Simulation summary

Within HSE06+D3, Mo4S6TeSe (space group P1) is found to have a ΔE_mix vs. Cm Mo₂S₃Te and Cm Mo₂S₃Se of 0.190 meV/atom.